Calculated properties

- Ta2NaLiSe6 in Amm2, orthorhombic: DFT-PBEsol volume 32.2 Å³/atom
- ordered Al0.5In0.5Se in Pmmn, orthorhombic, superlattice, 2/2 stacking: DFT-r2SCAN volume 24.8 Å³/atom
- AlPt2 in I4/mmm, tetragonal: DFT-PBEsol volume 14.4 Å³/atom
- Ir2ZrSi in Cmcm, orthorhombic: DFT-r2SCAN volume 15.6 Å³/atom
- BaSrZn4Bi4 in P4/mmm, 1 + 1 superlattice: DFT-r2SCAN volume 27.9 Å³/atom
- Sc3Sb2Te in P-3m1, trigonal: DFT-HSE06 volume 25.2 Å³/atom
- PtPdSi in P4/nmm, tetragonal: DFT-r2SCAN volume 15.0 Å³/atom
- Ge2InGaBi2Se2 in P3m1, trigonal, superlattice, 2/2 stacking: r²SCAN+D3(BJ) volume 29.2 Å³/atom